Calculated properties

| compound | system | functional | remark | barrier height from the separately adsorbed reactants [eV] |
|---|---|---|---|---|
| the reaction acac* + H2O* → Hacac* + OH* on Mo(321) | Hacac: acetylacetone (enol), acac: acetylacetonate | r2SCAN+rVV10//rev-vdW-DF2 | the same calculation in rev-vdW-DF2 missed its lab check | 0.40 |